Computed values

When the orthorhombic ScZnIn2 (001) surface in No. 63 (t_film = 7.4 Å) is calculated with r2SCAN, the surface energy is 0.81 J/m2.